DFT results

We ran rVV10 on ZrSn2S3Se3 in P3m1 (P = 2 GPa) (remark: without LO-TO splitting) and found that its highest optical phonon frequency at Γ is 319 1/cm.

When YAgCuSi2 in I-4m2 is calculated with DFT (LDA), the formation energy is -0.56 eV per atom.